- ordered In0.5Ga0.5P (P-4m2), using the InGaAs2 cell parameters: DFT (PBEsol) G_VRH 36.32 GPa, Young's modulus E in the Hill approximation 84.45 GPa, elastic tensor component C11 94.08 GPa, elastic tensor component C12 6.04 GPa, elastic tensor component C13 23.88 GPa
- yttrium indium nitride YInN2 (I41/amd): SevenNet-l3i5 (machine-learned potential) G_VRH 79.68 GPa, Young's modulus E in the Hill approximation 201.8 GPa, elastic tensor component C11 222.3 GPa, elastic tensor component C12 81.66 GPa, elastic tensor component C13 100.9 GPa, elastic tensor component C33 302.2 GPa
- Zn4SSeTe2 (P4/mmm): SevenNet-l3i5 (machine-learned potential) G_VRH 24.83 GPa, Young's modulus E in the Hill approximation 65.09 GPa, elastic tensor component C11 98.01 GPa, elastic tensor component C12 43.20 GPa, elastic tensor component C13 42.10 GPa, elastic tensor component C33 71.87 GPa
- Al2Ga2N3Sb (Pm): PET-MAD-S 1.6 (machine-learned potential) G_VRH 33.38 GPa, Young's modulus E in the Hill approximation 87.24 GPa